Calculated properties

With PBE0-D3(BJ)/SMD//B3LYP-D4, we obtain for acid hydrolysis of the Si–O bond in the SiO2 cluster model SiF3-OSiH3 by aqueous H3O⁺ (3 additional explicit water molecules, 1 M etchant, associative mechanism) (remark: this method missed its lab check; probably too high, as the hydronium must stay beside the bond) a Gibbs free energy barrier at 25 °C (largest rise from the reactants or any preceding minimum) of 65.9 kJ/mol and a log10 k (Eyring, per bond, k in s⁻¹, 25 °C, 1 M etchant) of 1.2. Calculations on the aqueous cleavage of the Si-N bond of Si(SiH3)(NH2)2-NHSiH3 (a cluster model of silicon-rich nitride) by water (helped by H3PO4) (+3 explicit H2O, 1 M etchant, associative route, 2nd alternative to the lowest route found) with LC-ωPBE-D3(BJ)/SMD//B3LYP-D4 (remark: this method missed its lab check; ωB97M-V's Si-N barriers are far below those from measured etch rates) yield a Gibbs free energy barrier at 25 °C (largest rise from the reactants or any preceding minimum) of 63.8 kJ/mol.